## cubic Sr$_3$Ni$_4$Ga$_4$ (#217)
r2SCAN meta-GGA results
electrons per atom (filled shells, Ni 3d): 8.9
band centre from the Fermi level (filled shells, Ni 3d): -1.82 eV
electrons per atom (filled shells, Ga 4s): 1.5
band centre from the Fermi level (filled shells, Ga 4s): -6.31 eV
electrons per atom (filled shells, Ga 4p): 2.7
band centre from the Fermi level (filled shells, Ga 4p): -2.14 eV

## tetragonal Cu$_{15}$Al$_4$Si (#123)
r2SCAN meta-GGA results
permittivity at 633 nm (ε1): -9.9
permittivity at 633 nm (ε2): 5.6